Computed values

When V_In⁰ (5-fold site) in Ba4 In6 Sr1 (space group P6̄m2) (33-atom supercell, referenced to the pure elements) is calculated with HSE06 (remark: doubtful: it includes the strain energy of another functional's geometry), the defect formation energy is 0.99 eV.